Simulation summary

* CsSe2Ti (space group C2/c): DFT-r2SCAN total magnetic moment per atom 0.25 μ_B/atom
* GeS5Sc6 (space group C2/m), (010) face, 11.0 Å slab: HSE12s work function Φ 2.86 eV